| Compound | Symmetry | Case | Method | Computed band gap [eV] |
|---|---|---|---|---|
| LuBaP$_2$O$_8$ | P$\bar{3}$m1 | at 2 GPa | HSE12s+SOC | 0.00 |